1. rhombohedral ZnSiO3 [#155]: GGA-PBE computed widest DOS gap near the Fermi level E_F 3.307 eV, computed HOMO-LUMO energy gap ΔE_HL 3.307 eV